| Crystal | Symmetry | Theory | Remark | Calculated bandgap energy [eV] |
|---|---|---|---|---|
| Ho2Cu2Sn | Cmmm | r2SCAN | 4f levels left out | 0.00 |
| SrMn4O8 | P2_1/c | HSE06 | - | 2.52 |
| ordered Ba0.5Ca0.5Te2 | P4/nbm | HSE06 | - | 0.87 |
| CeHfF7 | P2_1 | HSE06 | - | 4.79 |
| MoF3 | R-3c | HSE06 | - | 4.07 |
| Zn2PI | I-42d | HSE06 | - | 2.85 |
| SnVO4 | Cmmm | HSE06 | - | 2.74 |
| Ca5(BO3)3Br | C222_1 | PBE0 | - | 6.58 |
| ZnAlAsS | R3m | HSEsol | - | 2.17 |
| pyrochlore Nd2Pt2O7 | - | HSE06 | 4f levels left out | 2.67 |
| Ti2CN | R-3m | r2SCAN | - | 0.00 |
| ZnIn2SnO6 | R3 | HSE06 | - | 2.95 |